DFT results

an optimally tuned hybrid (PBE-based) run on defect chalcopyrite CdAl2Te4 finished: tuned share of exact exchange at short range = 34.3 %, spread of the Wannier function that it's tuned on = 3.39 Å²
an optimally tuned hybrid (PBE-based) run on LaAgTe2 (P3m1, No. 156) finished: tuned share of exact exchange at short range = 34.5 %, spread of the Wannier function that it's tuned on = 3.50 Å²
an optimally tuned hybrid (PBE-based) run on Cs2InAlO4 (I-4, No. 82) finished: tuned share of exact exchange at short range = 27.6 %, spread of the Wannier function that it's tuned on = 3.19 Å²
an optimally tuned hybrid (PBE-based) run on bismuth chloride (BiCl3) (P-3, No. 147) finished: tuned share of exact exchange at short range = 35.2 %, spread of the Wannier function that it's tuned on = 1.57 Å²